According to PET-OMat-S+D3(BJ) (machine-learned potential), a two-dimensional crystal of ZrHf3SeS7 has an enthalpy of mixing from the two-dimensional end members Hf3ZrS8 and Hf3ZrSe8 of the same structure type of 0.749 meV per atom.